Computed values

Task: estimate the DFT (r2SCAN) result for HfMo3N4 [No. 164].
Answer: V/N 10 A^3/atom

Task: estimate the PET-OMat-S (machine-learned potential) result for Ti3SnO8 [No. 148].
Answer: V/N 10 A^3/atom

Task: estimate the DFT-PBEsol result for Hg2MgS2Se [No. 119].
Answer: V/N 26 A^3/atom

Task: estimate the PET-OMat-S (machine-learned potential) result for BaTi2SnO6 [No. 155] (at 6 GPa).
Answer: V/N 12 A^3/atom